Computed values

Zn substituting for Si near the a-SiO$_{2}$/a-InGaZnO$_{4}$ interface, 2.1 Å into the amorphous SiO2 from interface 2, at a site bonded to 4 O by HSE (remark: one site in one model; a metastable level; includes a wider rearrangement of the stack; not converged with the cell's size; this method missed its lab check) → ε(-1/-2) − E$_{VBM}$, a-InGaZnO$_{4}$ 1.83 eV, E$_{CBM}$(a-InGaZnO$_{4}$) − ε(-1/-2) 0.79 eV, ε(-1/-2) − E$_{VBM}$, a-SiO$_{2}$ 2.85 eV, E$_{CBM}$(a-SiO$_{2}$) − ε(-1/-2) 4.62 eV
N substituting for O, with F added, near the a-Al$_{2}$O$_{3}$/a-InGaZnO$_{4}$ interface, 2.5 Å into the amorphous InGaZnO4 from interface 1 by HSE (remark: one site in one model; a metastable level; the glass itself may hold the carrier; includes a wider rearrangement of the stack; an unsure charge correction; this method missed its lab check) → ε(+4/+3) − E$_{VBM}$, a-InGaZnO$_{4}$ 2.61 eV